When a single Os adatom on Cu(100) is calculated with r2SCAN+rVV10, the adatom–surface-atom exchange energy is -1.152 eV.